Sc3ZrS4 (Pm-3m)
functional: PBE
average volume per atom: 17.8 Å^3/atom